First-principles data

crystal; case; method; remark; O 1s binding energy shift without final-state effects, relative to the O average in the defect-free film [eV]
amorphous-phase InGaZnO₄; O atom (neighbours Ga at 1.90 Å (which has 4 O), Zn at 2.05 Å (4 O), In at 2.16 Å (5 O), In at 2.30 Å (6 O)), defect-free, quenched sample 3; r2SCAN meta-GGA; "not checked against measurements; a learned potential made the glass"; 0.40